[PBEsol] CoCdSb2S2 (Pm) (remark: doubtful: it includes the strain energy of another functional's geometry): ΔE_f = -0.2 eV/atom